| compound | space group | system | functional | remark | result |
|---|---|---|---|---|---|
| MoSi<sub>2</sub> (molybdenum disilicide) | No. 139 | migration of the manganese interstitial | r²SCAN | - | Q<sub>B</sub>(Mn, TS) from Bader charge analysis -0.60 e; magnetic moment of Mn at the transition state 2.45 Bohr magnetons; defect relaxation volume in the saddle-point configuration 21.5 Å^3; minimum Mn-Si distance at the transition state 2.01 Å; minimum Mn-Mo distance at the transition state 2.34 Å |
| interstitial Mn in organosilicate glass (SiCOH) with CH<sub>2</sub> making up a quarter of the inter-silicon bridges | - | charge state 0, averaged over the lowest-energy site in each cell | r²SCAN | the glass is a bond-switching model | electrons lost by Mn according to Bader charge analysis 1.21 e; total magnetic moment 5 Bohr magnetons |
| interstitial metal atom, Mn, in a-SiN:H with hydrogen concentration of 20 at.% | - | charge state +1, averaged over the lowest-energy site in each cell | r²SCAN | the glass is a bond-switching model; charge or spin leaves the guest in some cells; the guest binds to a flaw of the glass in some cells | electrons lost by Mn according to Bader charge analysis 1.42 e; total magnetic moment 4.5 Bohr magnetons |
| AlN | P63mc | cleavage through a sheet of Mn on Al sites in the (10-10) plane, wurtzite structure, 1.62 Mn per nm² or 1 per 4 primitive cells of the plane, neutral cell, cut between atomic planes 1.79 Å apart, with Al and N outermost on both sides, with Mn in the crystal before cleaving | r²SCAN | - | QTAIM atomic charge q(Mn) 1.49 e; closest Mn-N contact 1.918 Å; local magnetic moment on Mn 3.49 Bohr magnetons; elongation along the sheet normal 0.04 Å |
| TaN (tantalum nitride) | No. 187 | migration of the manganese interstitial | r²SCAN | - | Bader charge on Mn in the most stable configuration -0.17 e; magnetic moment of Mn in the lowest-energy state 0.39 Bohr magnetons; defect-induced volume change upon relaxation, lowest-energy state 15.1 Å^3; closest Mn-N contact in the lowest-energy structure 1.78 Å; closest Mn-Ta contact in the lowest-energy structure 2.28 Å |
| ZrSi<sub>2</sub> (zirconium disilicide) | No. 63 | manganese diffusion via vacancies, Zr-site substitution with a V_Zr partner, c < a < b setting | r²SCAN | - | Bader charge on Mn in the most stable configuration 0.63 e; magnetic moment of Mn in the lowest-energy state 3.30 Bohr magnetons; defect-induced volume change upon relaxation, lowest-energy state -15.3 Å^3; closest Mn-Si contact in the lowest-energy structure 2.55 Å |
| Mo<sub>2</sub>C (dimolybdenum carbide) | No. 60 | interstitial manganese (Mn<sub>i</sub>) | r²SCAN | - | QTAIM atomic charge q(Mn) 0.07 e; local magnetic moment on Mn 1.83 Bohr magnetons; relaxation volume ΔV<sub>rel</sub> 12.4 Å^3; closest Mn-C contact 2.17 Å; closest Mn-Mo contact 2.33 Å |
| TiAl<sub>3</sub> (titanium trialuminide) | No. 139 | manganese diffusion via vacancies, begun from Mn on an Al site and an Al vacancy, lowest pair configuration with Mn relocated to an Ti site | r²SCAN | - | Q<sub>B</sub>(Mn, TS) from Bader charge analysis -0.37 e; magnetic moment of Mn at the transition state 3.58 Bohr magnetons; defect relaxation volume in the saddle-point configuration -1.0 Å^3; minimum Mn-Al distance at the transition state 2.65 Å; minimum Mn-Ti distance at the transition state 2.81 Å |